First-principles data

AgBi3O10P2 [P1, no. 1] by r²SCAN + spin-orbit coupling -> valence spin splitting 8 meV, valence spin splitting coefficient α 0.11 eV Å, conduction spin splitting 220 meV
C14H8CdN4O4 [P21/c, no. 14] by r²SCAN + spin-orbit coupling -> valence spin splitting 0.00 meV, valence spin splitting coefficient α 0.00 eV Å, conduction spin splitting 0.00 meV, conduction spin splitting coefficient α 0.00 eV Å
YGeS3 [P21/c, no. 14] by r²SCAN + spin-orbit coupling -> valence spin splitting 0.00 meV, valence spin splitting coefficient α 0.00 eV Å, conduction spin splitting 0.00 meV, conduction spin splitting coefficient α 0.00 eV Å
Mg2Si5N8 [Cc, no. 9] by r²SCAN + spin-orbit coupling -> valence spin splitting 0.00 meV, conduction spin splitting 0.00 meV